Formula, Symmetry, Case, Functional, Remark, Result
La₃Mo₂N₆, I4/mmm, -, r2SCAN, -, mean atomic volume 14.6 A^3/atom
Ba₃TaAs₃O, Pnma, -, r2SCAN+rVV10, -, density 5.47 g/cm³; signed distance to the hull of all other phases (positive above) -65 meV/atom; cohesive energy Ec 5.08 eV atom⁻¹
LiSbSi2O6, C2/c, -, r2SCAN+rVV10, -, theoretical band-gap energy 4.06 eV
Nd₃AgSnS₇, P6₃, non-spin-polarized, r2SCAN, -, density 5.30 g/cm³
cesium germanium tribromide, P4mm, -, r2SCAN+rVV10, -, theoretical Kane energy at the minimum direct band gap 7.98 eV; theoretical energy of the absorption threshold above the fundamental gap 0.07 eV
Mg₅HgIn₃Al, R3m, -, PBE, -, mean atomic volume 22.5 A^3/atom
PrCd3, Fm-3m, -, r2SCAN, -, density 8.21 g/cm³; signed distance to the hull of all other phases (positive above) 14 meV/atom; DOS at the Fermi level 0.34 per eV per atom
ThTaN3, Pm-3m, -, r2SCAN, without LO-TO splitting, highest Γ-point phonon frequency 721 cm⁻¹